First-principles data

Task: estimate the a mean-field microkinetic model on r²SCAN+rVV10//rev-vdW-DF2 (worse than guessing on published processes) result for thermal Ru ALD on Ru(0001) using sequential pulses of CpRu(CO)2Et, CH3CH2I and H2 (doses: 10 Pa for 2 s then 100 Pa for 10 s then 100 Pa for 10 s, with 5 s purges) (remark: this model missed its lab check; the model has no sink for the precursor's carbon, so any that stays limits growth; no growth of Ru, with solid C favoured; that may be false, as this functional puts deposition too far uphill).
Answer: net Ru deposition per ALD cycle at 200 °C 0.00 atoms/nm² and net Ru deposition per ALD cycle at 300 °C 0.00 atoms/nm²